crystal; space group; functional; remark; formation enthalpy [eV per atom]
CoCuAl2; Fm-3m; PET-OMat-S (machine-learned potential); -; -0.4
MoPt2; Immm; WC; doubtful: it includes the strain energy of another functional's geometry; -0.4